First-principles data

[HISS] Ba2SrCu6Ga3 [C2/m]: mixing energy relative to BaCu2Ga and SrCu2Ga in the R-3m structure = 2.345 meV atom⁻¹